Simulation summary

Crystal, Space group, Case, Theory, Result
monoclinic SnSiO4, "Pc, monoclinic", "+4.5% equibiaxial strain in (001), other strain components zero", DFT-PBEsol, strain-induced change in total energy 5.725 meV/atom; average in-plane stress (tensile positive) 1.494 GPa
L12 PtNi3, Pm-3m, -, DFT-PBE, lowest q = 0 optical phonon frequency ν_opt (minus sign if imaginary) 149.9 cm^-1